Crystal; Symmetry; Case; Functional; Remark; Electron affinity (EA) [eV]
monoclinic Cl₂Se₂Th; C2/m, No. 12; sheet, 3 layers; MGGAC; -; 4.36
Cr4SnS8; F-43m; (001) surface, 10.0 Å film; HSEsol; doubtful: this k-mesh is coarse for a metal; 5.41
rhombohedral F₃Na; R3̄m, No. 166; (112̄0) slab, 3.7 Å film; DFT (PBEsol); -; 6.14
rhombohedral AuBa₂N; R3m, No. 160; (112̄0) slab, 6.0 Å film; r²SCAN+D4; -; 1.89
LaTlI; P-3m1; sheet, 1 layer; r²SCAN+rVV10+SOC; -; 3.50
monoclinic In₅P₄Sb; Cm, No. 8; (010) slab, 4.2 Å film; HSE06 hybrid DFT; -; 3.32
monoclinic S₁₀Sn₃V₂; C2/m, No. 12; sheet, 1 layer; rVV10; -; 6.15
Mn2NiO8; P-3; sheet, 3 layers; DFT-LDA; -; 7.44